Calculated properties

Mn₃PdO₈ (space group #166) was studied in r²SCAN+U+rVV10, where its exfoliation energy equals 22.35 meV/Å². Within r²SCAN+rVV10, Cr₂ZrO₈ (space group #164) is found to have an exfoliation energy of 24.1 meV/Å² and an exfoliation energy without the dispersion term of 8.08 meV/Å².